wurtzite Zn0.67Mg0.33O(0001) film sandwiched between two Mo(110) electrodes under short-circuit boundary conditions, 8 cation planes thick, ordered alloy with zigzag chains of the rarer cation, bcc Mo strained to fit the film, single domain, at the interface that the polarization points away from | r2SCAN+rVV10 (remark: not checked against measurements; the electrode is strained by up to 5.3%; an interface reacted) | areal density of Mg(film)–Mo(electrode) contacts: 9.8 per nm² | minimum d(Mg–Mo) across the interface (film Mg, electrode Mo): 2.82 Å | mean separation of film Mg and electrode Mo atoms in contact across the interface: 3.17 Å